Simulation summary

Calculations on aqueous-phase silicon–nitrogen bond hydrolysis assisted by H3PO4 in silicon nitride modeled as the Si(NH2)3-NHSiH3 cluster (microsolvated by 3 extra waters, 1 mol/L etchant, associative route, not the most favorable path found) with ωB97M-V/C-PCM//B3LYP-D4 (remark: this method missed its lab check; ωB97M-V's Si-N barriers are far below those from measured etch rates) yield a Gibbs energy barrier at 25 °C (largest rise from the reactants or any minimum reached first) of 42.9 kJ/mol.